{"formula": "Hg4Se2Te3Zn", "sg": "R3m", "case": "biaxially strained by -3% in the (11-20) plane, cell otherwise fixed", "xc": "PET-OMat-S+D3(BJ) (machine-learned potential)", "remark": "without LO-TO splitting", "top zone-centre optical mode [1/cm]": 191}
{"formula": "L12 AgPt3", "xc": "DFT (LDA)", "remark": "without LO-TO splitting", "top zone-centre optical mode [1/cm]": 215}
{"formula": "Cd3Hg3Se5Te", "sg": "P3m1", "case": "biaxially strained by -1.5% in the (10-10) plane, cell otherwise fixed", "xc": "DFT-r2SCAN", "remark": "without LO-TO splitting", "top zone-centre optical mode [1/cm]": 195}
{"formula": "BaBi2Hf", "sg": "R-3m", "case": "under biaxial strain of +2% in the (0001) plane", "xc": "DFT-HSE06", "remark": "without LO-TO splitting", "top zone-centre optical mode [1/cm]": 122}
{"formula": "Cr3FeMo2", "sg": "R-3m", "case": "ε_[11-20] = +3%, uniaxial", "xc": "DFT-HSE06", "remark": "without LO-TO splitting", "top zone-centre optical mode [1/cm]": 355}
{"formula": "AsAuCaSr", "sg": "F-43m", "xc": "PET-OMAD-S (machine-learned potential)", "remark": "without LO-TO splitting", "top zone-centre optical mode [1/cm]": 160}
{"formula": "Br6Cu2Sn", "sg": "R-3", "xc": "rVV10", "remark": "without LO-TO splitting", "top zone-centre optical mode [1/cm]": 201}
{"formula": "Al3In3NP5", "sg": "P3m1", "xc": "DFT-PBEsol", "remark": "without LO-TO splitting", "top zone-centre optical mode [1/cm]": 511}
{"formula": "Cu2CdGeS2Se2", "sg": "Fmm2", "case": "-1.2% biaxial strain in the (001) plane", "xc": "DFT-HSE06", "remark": "without LO-TO splitting", "top zone-centre optical mode [1/cm]": 364}
{"formula": "Ce2N2Se", "sg": "P-3m1", "case": "under biaxial strain of -2% in the (0001) plane", "xc": "DFT-r2SCAN", "remark": "without LO-TO splitting", "top zone-centre optical mode [1/cm]": 450}
{"formula": "ScGa2AlN4", "sg": "Cmmm", "case": "+2% biaxial strain in the (010) plane", "xc": "PET-MAD-S 1.6 (machine-learned potential)", "remark": "without LO-TO splitting", "top zone-centre optical mode [1/cm]": 713}
{"formula": "CCs2N2", "sg": "C2/m", "xc": "DFT-PBEsol", "remark": "without LO-TO splitting", "top zone-centre optical mode [1/cm]": 1983}